Calculations on the Si–La complex (Si_{Zr}–La_{Zr}) in monoclinic zirconium dioxide (P21/c, #14) (charge 0, spin 1/2, about C1 symmetry, nucleus: Zr with 7 O at 2.08 to 2.27 Å, 2.27 Å from the atom with the most spin) with DD-PBE0 on HSE06 geometries (remark: a lower, rearranged state exists; the isotropic part is numerically unsure by about 3 MHz; the isotropic part lacks core polarization) yield a ⁹¹Zr isotropic hyperfine coupling constant of 10.0 MHz.